Simulation summary

Formula	Space group	System	Functional	Remark	Result
HfZrN2O	Cm	+3% biaxial strain in the (010) plane	PBEsol	-	hole mass (harmonic mean over directions) 0.994 m_e; energy relative to the unstrained cell 28.12 meV/atom; mean in-plane stress, positive in tension 12.62 GPa
Zr₂PbBaO₆	Pmm2, no. 25	-1.5% biaxial strain in the (100) plane	r2SCAN	doubtful	hole mass (harmonic mean over directions) 1.681 m_e
Zn₅HgSe₆	Pm, no. 6	-1% biaxial strain in the (001) plane	mBJ	-	hole mass (harmonic mean over directions) 0.462 m_e
ReNbS₄	-	free-standing 2D crystal, +2.4% biaxial strain in its plane	PBE	-	hole mass (harmonic mean over directions) 1.447 m_e; energy relative to the unstrained cell 15.64 meV/atom; mean in-plane stress, positive in tension 3.471 N/m
WSeO₆	P2₁, no. 4	-	PBE	doubtful	hole mass (harmonic mean over directions) 2.010 m_e
Li4ZrS3O	Cmc21	+1.6% uniaxial strain along [100]	PBEsol	-	hole mass (harmonic mean over directions) 1.160 m_e
SnSi₂O₆	C2, no. 5	-	mBJ	doubtful	hole mass (harmonic mean over directions) 3.594 m_e
Ge₃Si₃N₈	R3, no. 146	-	GLLB-SC	doubtful	hole mass (harmonic mean over directions) 1.616 m_e